Calculated properties

Compound	Case	Theory	Remark	Harmonic wavenumber [cm-1]
H-saturated Si(100)-2×1 (two H per dimer, one on each Si)	band of the rock of CH3 bonded to C (mixed with the rock of CH2 bonded to two C; rock of CH2 bonded to C and Si; the lower in wavenumber of 2 such; one mode per cell) at the reacting site after the step Si-H* + Si(nPr)(OMe)3 → Si-Si(nPr)(OMe)2* + MeOH, simulation cell of 1.2 nm²	r2SCAN+rVV10	the product may have lower forms	794
α-cristobalite SiO₂(101) with a single-silanol density of 4.9 nm⁻²	band of the bend of CH bonded to two C (mixed with the C-C stretch of CH bonded to two C; the 3rd highest in wavenumber of 7 such; one mode per cell) at the reacting site after the step O-H* + SiPh(OMe)3 → O-SiPh(OMe)2* + MeOH, simulation cell of 1.6 nm²	GGA-PBEsol	such values missed their lab check in r2SCAN+rVV10; the product may have lower forms	1070